{"compound": "trigonal Ni₃AuAg₂", "space_group": "P-3m1", "system": "cell parameters taken from Ni₃AuIn₂", "method": "PBE", "remark": "doubtful", "density of electronic states g(E) within roughly 0.2 eV on either side of the Fermi level [states/eV per atom]": 1.298, "spin polarization near the Fermi level [%]": -59.50}
{"compound": "monoclinic WMo₅", "space_group": "P2/m", "method": "PBEsol", "density of electronic states g(E) within roughly 0.2 eV on either side of the Fermi level [states/eV per atom]": 0.588}
{"compound": "trigonal NbW₂C₂N", "space_group": "P3m1", "system": "(0001) biaxial strain, ε = +1%", "method": "LDA", "density of electronic states g(E) within roughly 0.2 eV on either side of the Fermi level [states/eV per atom]": 0.230, "energy relative to the unstrained structure [meV/atom]": 5.299, "average in-plane stress (tensile positive) [GPa]": 8.313}
{"compound": "orthorhombic Nb₄CN₃", "space_group": "Cmmm", "system": "sheared by +1.12% between the [001] and [010] axes", "method": "PBE", "density of electronic states g(E) within roughly 0.2 eV on either side of the Fermi level [states/eV per atom]": 0.411, "energy relative to the unstrained structure [meV/atom]": 0.539, "τ_shear [GPa]": 1.360}
{"compound": "trigonal Ge₄SiC₃", "space_group": "P3m1", "method": "PBE", "density of electronic states g(E) within roughly 0.2 eV on either side of the Fermi level [states/eV per atom]": 0.173}
{"compound": "As", "space_group": "Pm-3m", "method": "PBE", "density of electronic states g(E) within roughly 0.2 eV on either side of the Fermi level [states/eV per atom]": 0.440}
{"compound": "tetragonal SbAlP₂", "space_group": "P-4m2", "method": "RPBE", "density of electronic states g(E) within roughly 0.2 eV on either side of the Fermi level [states/eV per atom]": 0.306, "mean Fermi speed [10⁵ m/s]": 4.750}
{"compound": "tetragonal CSn₃", "space_group": "P-4m2", "method": "PBEsol", "density of electronic states g(E) within roughly 0.2 eV on either side of the Fermi level [states/eV per atom]": 0.358, "mean Fermi speed [10⁵ m/s]": 8.165}
{"compound": "orthorhombic Ta₂WC₃", "space_group": "Immm", "method": "RPBE", "density of electronic states g(E) within roughly 0.2 eV on either side of the Fermi level [states/eV per atom]": 0.369}
{"compound": "hexagonal PrZn₅", "space_group": "P6/mmm", "method": "PBEsol", "remark": "doubtful", "density of electronic states g(E) within roughly 0.2 eV on either side of the Fermi level [states/eV per atom]": 1.758}
{"compound": "trigonal Hf₃Cr₃C₄", "space_group": "P3m1", "method": "LDA", "remark": "doubtful", "density of electronic states g(E) within roughly 0.2 eV on either side of the Fermi level [states/eV per atom]": 0.338, "spin polarization near the Fermi level [%]": -8.99, "highest spin magnetic moment among all atomic sites [Bohr magnetons]": 1.951}
{"compound": "monoclinic Pt₃TeSSe₄", "space_group": "Cm", "system": "under 3 GPa", "method": "r2SCAN+D3(BJ)", "density of electronic states g(E) within roughly 0.2 eV on either side of the Fermi level [states/eV per atom]": 0.178}